First-principles data

formula  space group  functional  formation enthalpy [eV/atom]
CaAgCuCl4  Pnma  DFT (r2SCAN)  -1.5
InMo2N3  P-6m2  DFT (r2SCAN)  -0.4
MnSc2S4  Imma  DFT (r2SCAN)  -1.8
Li2FeO3  Cmc21  r2SCAN+U  -1.7